First-principles data

Fm-3m VN(100) on F-43m BeTe(100) by r2SCAN+rVV10 with HSE06 band edges (remark: this method failed a lab check: a barrier's change between two metals on one substrate) → n-type barrier height 1.95 eV, p-type barrier height 0.43 eV
TaC deposited on CdTe(110) by r2SCAN with HSE06 band edges (remark: this method failed a lab check: a barrier's change between two contacts on one III–V crystal; this method failed a lab check: a barrier's change between two nitrides or other such compounds on Si or Ge) → n-type barrier height -0.21 eV, p-type barrier height 1.45 eV
tetragonal LaCuOSe(100) covered by cubic NdMg2(110) by r2SCAN+rVV10 with HSE06 band edges (remark: this method failed a lab check: a barrier's change between two metals on one substrate; 4f levels left out) → n-type barrier height 1.28 eV, p-type barrier height 1.34 eV
cubic NaI(100) covered by hexagonal WC(10-10) by r2SCAN+rVV10 with HSE06 band edges (remark: this method failed a lab check: a barrier's change between two metals on one substrate) → n-type barrier height 3.47 eV, p-type barrier height 1.00 eV
tetragonal BaTiO3(210) covered by orthorhombic TiGe2(111) by r2SCAN+rVV10 with HSE06 band edges (remark: this method failed a lab check: a barrier's change between two metals on one substrate) → n-type barrier height 0.16 eV, p-type barrier height 3.12 eV
hexagonal MoS2(0001) covered by cubic Pd3Sn(111) by r2SCAN+rVV10 with HSE06 band edges (remark: this method failed a lab check: a barrier's change between two metals on one substrate) → n-type barrier height 0.57 eV, p-type barrier height 0.88 eV
monolayer WSe2 on Ru(10-10) by r2SCAN+rVV10 with HSE06 band edges (remark: this method failed a lab check: a barrier's change between two contacts, against spectra) → n-type barrier height 0.859 eV, p-type barrier height 0.89 eV
monoclinic MnPS3(001) covered by hexagonal NiSb(0001) by r2SCAN+rVV10 with HSE06 band edges (remark: this method failed a lab check: a barrier's change between two metals on one substrate) → n-type barrier height 0.90 eV, p-type barrier height 2.09 eV
1L TiS3 in contact with VSe2 by r2SCAN+rVV10 with HSE06 band edges (remark: this method failed a lab check: a barrier's change between two contacts, against spectra) → n-type barrier height 0.504 eV, p-type barrier height 0.612 eV
NbGe2 deposited on Ga2AsSb(110) by r2SCAN with HSE06 band edges (remark: this method failed a lab check: a barrier's change between two contacts on one III–V crystal; this method failed a lab check: a barrier's change between two nitrides or other such compounds on Si or Ge) → n-type barrier height 0.24 eV, p-type barrier height 0.17 eV
amorphous B0.9Al0.1O1.5/GaN stack by r2SCAN with hybrid band edges (remark: a learned potential made the glass; this method failed a lab check: barrier for electrons) → conduction band offset (B0.9Al0.1O1.5 relative to GaN) 4.586 eV
1L WS2 in contact with Ta(111) by r2SCAN+rVV10 with HSE06 band edges (remark: this method failed a lab check: a barrier's change between two contacts, against spectra) → n-type barrier height 0.631 eV, p-type barrier height 1.435 eV
ZrNi2Si2 on Si(110) by r2SCAN with HSE06 band edges (remark: this method failed its lab check) → n-type barrier height 0.51 eV, p-type barrier height 0.61 eV
YPt2 on AlGaSb2(110) by r2SCAN with HSE06 band edges (remark: this method failed its lab check) → n-type barrier height 0.50 eV, p-type barrier height 0.35 eV
Zr3Cu4Si2 on β-Ga2O3(001) by r2SCAN with HSE06 band edges (remark: this method failed its lab check) → n-type barrier height -0.02 eV, p-type barrier height 4.21 eV
tetragonal HfO2(001) covered by orthorhombic NiB(010) by r2SCAN+rVV10 with HSE06 band edges (remark: this method failed a lab check: a barrier's change between two metals on one substrate) → n-type barrier height 2.06 eV, p-type barrier height 4.24 eV